Simulation summary

Q: What does PET-MAD-S 1.6 (machine-learned potential) give for ordered Sn0.5Ge2.5N4 (space group F-43m, #216) ((001) in-plane biaxial strain of +0.8%)?
A: The orientation-averaged phonon thermal conductivity at room temperature is 27.36 W/(m·K), the phonon thermal conductivity κ_ph in the plane normal to c at room temperature is 26.80 W/(m·K), the κ_L,c(300 K) is 28.46 W/(m·K) and the average lattice thermal conductivity of the isotopically pure crystal at room temperature is 28.68 W/(m·K).

Q: What does GGA-PBEsol give for rock-salt zinc monoxide (space group Fm-3m, #225) (strained +1.8% in shear between [110] and [001])?
A: The theoretical direct band gap is 2.249 eV.
Measurements on unstrained ZnO (P63mc) find a band gap of 3.37 eV (300 K).

Q: What does TM give for TaTi2WC4 (space group R3m, #160)?
A: The DOS near E_F (about ±0.2 eV) is 0.336 states/eV per atom.

Task: estimate the SevenNet-l3i5 (machine-learned potential) result for Ca2Co4Si2GeSb (space group Amm2).
Answer: average volume per atom 16.4 Å³ per atom

Task: estimate the GGA-PBEsol result for SnMgNa2Br6 (space group R3, #146).
Answer: elastic-constant Debye temperature T_D 169.1 K

Q: What does PET-OMat-S (machine-learned potential) give for PbSnGe2Si8 (space group P1, #1) ((010) in-plane biaxial strain of +1.2%)?
A: The lowest zone-centre optic mode frequency (negative when imaginary) is 56.39 1/cm.

Q: What does HSEsol give for PbGeSi3 (space group R3m, #160)?
A: The theoretical bandgap is 0.00 eV.

Q: What does PBEsol+U give for PbSiO4 (space group C2221, #20)?
A: The theoretical bandgap is 1.32 eV.